1. Ca-Au-Sn compound Ca₃Au₈Sn₃ (C2/m, No. 12): r²SCAN formation energy from the elements -0.55 eV atom⁻¹
2. Ni-Pd-In compound NiPd₆In (P4/mmm, No. 123): r²SCAN formation energy from the elements -0.21 eV atom⁻¹